## Ca4BiTe2Br (I4/mmm, tetragonal)
DFT (PBEsol) results
elastic tensor component C33: 67.81 GPa
elastic tensor component C44: 16.09 GPa
Voigt-Reuss-Hill Poisson ratio ν_VRH: 0.242
polycrystalline longitudinal sound velocity: 3.721 km s⁻¹
isotropic aggregate VS: 2.169 km s⁻¹
Debye temperature from elastic constants: 228.1 K